First-principles data

(010) PbSn₂Te₃ surface (space group No. 71), film thickness 9.5 Å
functional: SCAN+rVV10
electron affinity χ: 3.9 eV

ordered Sn₀.₅Ge₀.₅Se₂ (space group No. 15), 2D sheet, 2 layers thick
functional: N12
electron affinity χ: 5.2 eV